Compound & Symmetry & Method & Result \\
\hline
LaAuSbS & R-3m & r2SCAN+rVV10 & ω$_{p}$ 2.42 eV; r.m.s. Fermi speed 4.86 ×10⁵ m/s; ρλ 45.1 ×10⁻¹⁶ Ω m²; minimum plasma frequency 0.76 eV; maximum plasma frequency 2.92 eV; resistivity scaling figure of merit ρλ for the best axis 31.6 ×10⁻¹⁶ Ω m² \\
N1 Sc2 & I4$_{1}$/amd, no. 141 & r²SCAN & minimum scandium–nitrogen bond distance d$_{min}$ 2.23 Å \\
Br12 Ir1 Se2 & C2/m, no. 12 & r2SCAN+rVV10 & V$_{zz}$(Se) -11.6 ×10²¹ V/m²; electric field gradient asymmetry η at the selenium nucleus 0.04 \\
Au1 Pd9 Sn2 & P4/mmm, no. 123 & r²SCAN & real part of the relative permittivity at 633 nm -8.8; imaginary permittivity ε″ at 633 nm 22 \\